Computed values

Crystal & System & Functional & Average nearest-neighbor distance ⟨d$_{NN}$⟩ [angstrom] & Height difference Δz between the highest and lowest atoms [angstrom] & Nearest-neighbor distance between a substituted site and the rest of the film [angstrom] \\
\hline
Pt2Al3 & (10-10) film, about 11 Å thick, with Si for the outermost Al & PBEsol & 2.459 & 9.364 & 2.366 \\